DFT results

- ordered AlP0.75As0.25 in Pmm2: r2SCAN (remark: doubtful) hole mass (harmonic mean over directions) 0.363 m_e
- KScTi2O6 in Imm2: r2SCAN hole mass (harmonic mean over directions) 1.028 m_e
- Cs2Mg2PBi in P4mm: r2SCAN hole mass (harmonic mean over directions) 0.565 m_e
- Al2SnSe in I-42d: LDA (remark: doubtful) hole mass (harmonic mean over directions) 0.479 m_e
- RbNaSb2S4 in C2: SG4 hole mass (harmonic mean over directions) 0.806 m_e
- Cs2SnCl4Br2 in C2/m: r2SCAN+D3(BJ) (remark: doubtful) hole mass (harmonic mean over directions) 2.127 m_e
- Rb3SbTe3 in R3m: r2SCAN hole mass (harmonic mean over directions) 0.917 m_e
- CaCdAg4S4 in C2/m: r2SCAN (remark: doubtful) hole mass (harmonic mean over directions) 0.687 m_e
- ordered BaS0.25Se0.75 in P4/mmm: HLE16 hole mass (harmonic mean over directions) 0.854 m_e
- CsB2NbO6 in R-3m: r2SCAN (remark: doubtful) hole mass (harmonic mean over directions) 1.889 m_e
- K4ZnSb2 in R-3m: vdW-DF2 (remark: doubtful) hole mass (harmonic mean over directions) 1.562 m_e
- SrCaPBr in R3m: r2SCAN hole mass (harmonic mean over directions) 0.810 m_e
- Al4SnSiS2 in I-4: r2SCAN-L hole mass (harmonic mean over directions) 0.434 m_e
- La2ZnPtO6 in R-3: PBEsol hole mass (harmonic mean over directions) 1.868 m_e, shear modulus (Hill average) 51.66 GPa, Young's modulus (Hill average) 140.6 GPa, elastic constant C11 254.2 GPa, elastic constant C12 157.3 GPa
- K2TeCl4 in I4/mmm: LDA hole mass (harmonic mean over directions) 1.947 m_e, shear modulus (Hill average) 9.67 GPa, Young's modulus (Hill average) 24.63 GPa, elastic constant C11 42.77 GPa, elastic constant C12 12.58 GPa
- Ga4PAs2Sb in I-42m: PBEsol hole mass (harmonic mean over directions) 0.086 m_e, shear modulus (Hill average) 41.78 GPa, Young's modulus (Hill average) 103.9 GPa, elastic constant C11 106.8 GPa, elastic constant C12 47.45 GPa